DFT results

HSE gives B2 barium sulfide (at a pressure of 6 GPa) a lattice constant a of 3.696 Å, a ρ of 5.572 g/cm³, a mean NN distance of 3.201 Å, a minimum first-shell coordination distance d_min of S of 3.201 Å, a longest S bond length in the first coordination shell of 3.201 Å and a volumetric change of -9.459 %. In experiments on BaS (cubic, Fm-3m) at ambient pressure, the density is 4.3 g/cm³ (293 K).
optB86b-vdW predicts that CaLaAuZn (F-43m) has a V/N of 24.8 Å³ per atom.
PET-OMat-S (machine-learned potential) predicts that LaVMnP2 (I-4m2) has a minimum optical phonon frequency ω_min at the Γ point (imaginary modes negative) of 107.0 1/cm.
GGA-PBEsol gives NaLaHf2O6 (P4/mmm) a V/N of 13.6 Å³ per atom.
DFT-LDA gives RbLiCdSe2 (I-4m2) (remark: doubtful: it includes the strain energy of another functional's geometry) a formation enthalpy of -1.04 eV atom⁻¹.
rMGGAC predicts that CsCl-type strontium telluride (at a pressure of 1 GPa) has an energy at which optical absorption first reaches 10 per micrometre of 2.506 eV, an optical reflectance for 589 nm light of 23.43 %, a real refractive index (589 nm) of 2.876, an extinction coefficient k at 589 nm of 0.013, a real refractive index (193 nm) of 1.656 and an extinction coefficient k at 193 nm of 2.000. Experiment gives SrTe (Fm-3m) at ambient pressure a refractive index of 2.408 (at 589 nm).
OFR2 predicts that AsS2 (P-3m1) (remark: doubtful) has an average electron speed at the Fermi level of 4.622 10⁵ m/s.
N12 predicts that Nb3Ir4Ge4 (Immm) (remark: doubtful: it includes the strain energy of another functional's geometry) has a formation enthalpy of -0.48 eV atom⁻¹.
HSE12 predicts that Sr2Co3Ag4 (Fmmm) (remark: not the ground state) has a calculated band-gap energy of 0.00 eV.
r2SCAN+D3(BJ) gives C5H8Cl8V2O5 (P21/c) (constrained to the C5H8Cl8Nb2O5 lattice) a calculated band-gap energy of 1.27 eV.
GGA-PBEsol gives Ca4Ir2Pt2AlGa (C2) a V/N of 20.3 Å³ per atom.
TASK gives vacancy-ordered double perovskite Rb2SeBr6 a conduction-band effective mass of 0.57 m_0.
HSE gives Y2W (I4/mmm) (at a pressure of 4 GPa) a V/N of 24.9 Å³ per atom.
GGA-PBEsol gives Fe2AlGe (Fmm2) a formation enthalpy of -0.31 eV atom⁻¹.
BLYP gives Mg6Si2NF (Fm-3m) a V/N of 16.6 Å³ per atom.
GAM predicts that BaSrZrTaO6 (P4/nmm) (remark: doubtful: it includes the strain energy of another functional's geometry) has a formation enthalpy of -2.63 eV atom⁻¹.